DFT results

Formula; Space group; Theory; Volume [Å³/atom]
tetragonal CaScTl6; P4/mmm; N12; 26
SnPbSSe; P2/m; MACE-MPA-0 (machine-learned potential); 28